DFT results

[r2SCAN] Hf2ZrC2N (P-3m1, trigonal), lattice fixed to that of Hf2TaC2N: c-axis resistivity scaling figure of merit (ρ_0λ) = 24.82 10⁻¹⁶ Ω m²
[RPBE] CsCl-type MgPd, +1% (001) biaxial strain: c-axis resistivity scaling figure of merit (ρ_0λ) = 10.49 10⁻¹⁶ Ω m², mean biaxial stress (tension positive) = -1.443 GPa
[PBEsol] C15 TaV2, +2% (001) biaxial strain: c-axis resistivity scaling figure of merit (ρ_0λ) = 8.282 10⁻¹⁶ Ω m², energy difference ΔE with respect to the unstrained lattice = 7.386 meV per atom, mean biaxial stress (tension positive) = 4.261 GPa
[r2SCAN] PdNiSi4 (P4/mmm, tetragonal): c-axis resistivity scaling figure of merit (ρ_0λ) = 11.48 10⁻¹⁶ Ω m²
[PBEsol] hcp Zn (P63/mmc): c-axis resistivity scaling figure of merit (ρ_0λ) = 7.546 10⁻¹⁶ Ω m²
[r2SCAN] WMoGe4 (P4/mmm, tetragonal): c-axis resistivity scaling figure of merit (ρ_0λ) = 35.90 10⁻¹⁶ Ω m²
[PBE] L11 PtCu (R-3m, rhombohedral), P = 15 GPa: c-axis resistivity scaling figure of merit (ρ_0λ) = 14.16 10⁻¹⁶ Ω m²
[PBEsol] TaW2N3 (P-62m, hexagonal): c-axis resistivity scaling figure of merit (ρ_0λ) = 7.167 10⁻¹⁶ Ω m², ν (Hill average) = 0.280, aggregate compressional wave velocity V_P = 6.428 km/s, isotropic aggregate V_S = 3.553 km/s, elastic Debye temperature θ_D = 542.8 K
[PBEsol] LaRhSi3 (I4mm, tetragonal): c-axis resistivity scaling figure of merit (ρ_0λ) = 19.70 10⁻¹⁶ Ω m²
[PBEsol] LaLiSi3 (I4mm, tetragonal): c-axis resistivity scaling figure of merit (ρ_0λ) = 50.54 10⁻¹⁶ Ω m²
[r2SCAN] HfZrC2 (R-3m, rhombohedral): c-axis resistivity scaling figure of merit (ρ_0λ) = 28.97 10⁻¹⁶ Ω m²
[PBEsol] LaAl2Ga2 (P-3m1, trigonal): c-axis resistivity scaling figure of merit (ρ_0λ) = 14.07 10⁻¹⁶ Ω m²
[PBEsol] CuAl2-type Ta2Ni (I4/mcm, tetragonal): c-axis resistivity scaling figure of merit (ρ_0λ) = 8.304 10⁻¹⁶ Ω m²
[r2SCAN] YNi2P2 (I4/mmm, tetragonal): c-axis resistivity scaling figure of merit (ρ_0λ) = 12.70 10⁻¹⁶ Ω m²
[PBEsol] cubic ReO3 (Pm-3m), -2.4% biaxial strain in the (001) plane: c-axis resistivity scaling figure of merit (ρ_0λ) = 12.86 10⁻¹⁶ Ω m², energy difference ΔE with respect to the unstrained lattice = 36.52 meV per atom, mean biaxial stress (tension positive) = -19.83 GPa
[WC] hexagonal tungsten monocarbide (P-6m2, hexagonal): c-axis resistivity scaling figure of merit (ρ_0λ) = 27.89 10⁻¹⁶ Ω m²